{"formula": "β-Si3N4", "case": "tantalum substitutional on silicon (Ta_Si), charge 0, spin 1/2, about Cs symmetry, nucleus: N with 3 Si at 1.74 to 1.76 Å, 3.16 Å from the atom with the most spin", "xc": "r2SCAN on HSE06 geometries", "C_Q(¹⁴N) [MHz]": -2.18, "spin density integrated over the atom's Voronoi cell [electrons]": 0.030}
{"formula": "wurtzite GaN", "sg": "P63mc", "case": "vacancy of N, charge 0, spin 1/2, about Cs symmetry, nucleus: N with 4 Ga at 1.94 to 1.95 Å, 3.82 Å from the atom with the most spin, mean of 2 alike", "xc": "PBEsol on HSE06 geometries", "remark": "the sign means little, as η is near 1", "C_Q(¹⁴N) [MHz]": 0.34}
{"formula": "w-AlN", "case": "aluminum self-interstitial (Al_i), charge +2, spin 1/2, about C3v symmetry, nucleus: N with 4 Al at 1.88 to 1.90 Å, 2.71 Å from the atom with the most spin, mean of 3 alike", "xc": "r2SCAN on HSE06 geometries", "remark": "this charge is never the stable one; the sign means little, as η is near 1", "C_Q(¹⁴N) [MHz]": 0.20}
{"formula": "sinoite (Si2N2O)", "case": "vacancy on the silicon sublattice (V_Si), charge -3, spin 1/2, about C1 symmetry, nucleus: N with 2 Si at 1.63 Å, 3.0 Å from the atom with the most spin", "xc": "r2SCAN on HSE06 geometries", "C_Q(¹⁴N) [MHz]": -0.97, "spin density integrated over the atom's Voronoi cell [electrons]": 0.041}